{"formula": "GeS", "case": "sheet, +1.5% biaxial strain in its plane", "xc": "HSE06@PBE", "electron affinity [eV]": 2.99}